formula & case & theory & remark & F 1s core-level shift (CLS) from the line of F bound to B in gas-phase BF$_3$ [eV] \\
\hline
aminated (001) surface of monoclinic HfO$_2$ with 3.8 bridging NH$_2$ and 3.8 bridging OH groups per nm² & F atom (bonded to B) of intact adsorbed BF3, coverage 0.95 per nm² & PBEsol ΔSCF on r²SCAN+rVV10 geometries & not checked against measurements; the surface is metastable, as it has a lower form & -4.33 \\